First-principles data

[DFT (LDA)] AlGaO2 in Imm2 (remark: doubtful: it includes the strain energy of another functional's geometry): E_mix (ref. GaO and AlO, both Immm) = -51.49 meV/atom